monoclinic zirconia, sulfur substitutional on oxygen (S$_{O}$), O site type: 3 × Zr at mean 2.09 Å, spin polarization 1 μB at q = +3 and 0 μB at q = +2, metastable minimum used for q = +2 | r²SCAN (remark: it has rearranged away from the named sites; one charge is never the lowest (negative U); this method missed its lab check) | transition level ε(3+/2+) measured from the VBM 0.45 eV | transition level ε(3+/2+) measured down from the CBM 3.70 eV
SiC (F-43m), in tension along [100], other stresses relaxed | RPBE (remark: not checked against measurements) | engineering strain at the peak of the tensile stress–strain curve 32.5 %
gaseous TiEt⁻, triplet, anion of: ethyltitanium | B2GP-PLYP-D3(BJ)//ωB97X-D3(BJ) (remark: the singlet is spin-contaminated, so the true gap is probably about twice this) | triplet-to-singlet electronic energy change 0.50 eV
Re at the Σ13 symmetric tilt grain boundary of bcc Mo with boundary plane (510) and tilt axis [001], replacing the most tightly squeezed molybdenum atom, one solute atom for every 0.76 nm² | r²SCAN (remark: this method missed its lab check) | solute segregation energy, referenced to a substitutional site in bulk Mo (negative values favour segregation) -0.24 eV
Br-substituted hydroxylated β-Ga$_2$O$_3$(010) (8.7 OH/nm² replaced, out of 5.8 terminal and 5.8 bridging OH/nm²), removal of one surface atom as GaBr3(g), in-plane supercell area: 1.37 nm2 | HSE06//r2SCAN+rVV10 (remark: not checked against measurements; a rebuilt layer, which a real surface needn't reach; an upper bound) | lowest removal energy found among the sites, with any ligands supplied by the surface 0.45 eV
Si(100)(2×1) with two H atoms per dimer (one on each Si), etch step (*Si)2(*SiH)SnF + HF(g) → (*Si)(*SiH)SnF2 + *SiH (HF breaking the Sn-Si back bond; Sn in place of the reacting Si atom), lateral cell size: 1.18 nm² | transition-state theory on HSE06-D3(BJ)//r2SCAN+rVV10 (remark: r2SCAN+rVV10 missed its lab check on barriers) | log10(r/s⁻¹) for barrier crossing per vacant site from the gas at 1 Torr and 25 °C -15.5 | log10(r/s⁻¹) for barrier crossing per vacant site from the gas at 1 Torr and 250 °C -7.5 | log10(r/s⁻¹) for barrier crossing per vacant site from the gas at 1 Torr and 600 °C -3.1 | log₁₀ of the surface reaction rate constant k (s⁻¹) from the adsorbed state at 25 °C -14.2 | log₁₀ of the surface reaction rate constant k (s⁻¹) from the adsorbed state at 250 °C -2.5 | log₁₀ of the surface reaction rate constant k (s⁻¹) from the adsorbed state at 600 °C 3.8
Mo(N(CH3)2)2(NH) adsorbed on Mo/N-terminated β-Mo2N(001) | optB88-vdW//rev-vdW-DF2 (remark: the same calculation in rev-vdW-DF2 missed its lab check) | formation energy (reference phases: Mo(s), CH$_4$(g), NH$_3$(g), H$_2$(g)) 1.21 eV
wurtzite AlN with Mg on 18.8% of the cation sites and compensating vacancies on 6.25% of the N sites, stress-free, one quasi-random Al39Mg9N45 cell | LDA (remark: the same calculation in r2SCAN+rVV10 missed its lab check) | ion-clamped dielectric constant perpendicular to c 4.82 | ion-clamped dielectric constant parallel to c 5.21
hydroxylated monoclinic HfO2(-111), with 2.3 terminal OH and 2.3 bridging OH per nm², reaction O-H* + AlMe2Cl → O-AlMeCl* + CH4 (first ligand exchange), 1.31 nm² cell | r2SCAN+rVV10 | equilibrium length of the product's newly created Al-O bond 1.82 angstrom
[Fe(CH$_2$N$_5$)(H$_2$O)$_5$]⁺ dissolved in water, octahedral, quintet, ligand bound by 1 ring N; ligand, in any protonation state: 5-aminotetrazolate | ωB97M-V/SMD//B3LYP-D4 with no outer waters | orbital energy of the HOMO -8.708 eV | energy of the lowest unoccupied molecular orbital (which may be diffuse) 0.477 eV | solvation free energy (continuum model) -361.4 kJ mol⁻¹ | dipole moment about the center of mass 14.14 D
amorphous InGaZnO$_4$ (a-InGaZnO$_4$), In atom (with a share of the trapped electrons; neighbours O at 2.12, 2.23, 2.25, 2.29 and 2.40 Å; nearest metal Ga at 2.90 Å; 2.04 Å from the defect) at an O vacancy (charge 0; the missing O was bonded to 2 In, 1 Ga and 1 Zn; nearest metals Ga at 1.4 Å, In at 2.0 Å, Zn at 2.5 Å, In at 2.7 Å and Zn at 3.2 Å) | HSE06 ΔSCF on r2SCAN geometries (remark: not checked against measurements; a learned potential made the glass) | indium 3d core-level binding energy minus its mean value in the film without defects -0.49 eV
aqueous cleavage of the Si-H bond of SiH-H on an edge of a ten-atom cage cut from silicon and capped with H, as on a (100) face (a cluster model of silicon) by F⁻, explicit solvation by 3 further H2O, 1 mol dm⁻³ etchant, by an associative mechanism | r2SCAN-D4/SMD//B3LYP-D4 (remark: this method missed its lab check; the change with temperature is unreliable) | log10 of the Eyring rate constant per bond (s⁻¹) at 80 °C and 1 M etchant -4.0